First-principles data

Within r2SCAN+rVV10, bis(acetylacetonato)dioxomolybdenum adsorbed on a full inhibitor layer of aniline (bound by aniline → C6H6N* + ½ H2; 2.0 per nm²), less one molecule per cell, on pristine W(110) (1.48 nm² surface unit cell) is found to have a d(Mo_ads–W_surf), shortest of 2.57 Å, a d(O_ads–W_surf), shortest of 1.93 Å, a precursor Mo height relative to the top of the undisturbed layer (highest heavy atom) of -0.2 Å and a q_Bader of the adsorbed molecule of -2.75 e.